Calculated properties

## the reaction BCl2* → BCl* + Cl* on Mo(111)
RPBE//rev-vdW-DF2 results
reaction barrier measured from the adsorbed reactant: 0.13 eV

## reaction Ru(dmbd)(CO)3* → Ru(CO)3* + dmbd* on Ru(0001) precovered with 1.3 dmbd per nm², 1.59 nm² cell, dmbd: 2,3-dimethylbutadiene
optB88-vdW//rev-vdW-DF2 results
remark: the same calculation in rev-vdW-DF2 missed its lab check on clean surfaces' barriers; a ligand is bound by another atom than usual; a lower path may have been missed; only an estimate, as no saddle converged
reaction barrier measured from the adsorbed reactant: 1.08 eV